First-principles data

[hybrid DFT (HSE06)] Bi₃Ca₅H [P6₃/mcm, #193]: calculated minimum vertical gap between the valence and conduction bands = 0.30 eV, calculated E_g (with SOC) = 0.16 eV, calculated E_g^dir (with SOC) = 0.16 eV
[hybrid DFT (HSE06)] RhMgBa₃O₆ [R3̄c, #167]: calculated minimum vertical gap between the valence and conduction bands = 1.69 eV
[hybrid DFT (HSE06)] NdMnO3 [Pnma] (remark: 4f levels left out): calculated minimum vertical gap between the valence and conduction bands = 1.54 eV
[r2SCAN+rVV10] C₁₄H₁₄CuN₈O₁₂ [P1̄, #2]: calculated minimum vertical gap between the valence and conduction bands = 1.89 eV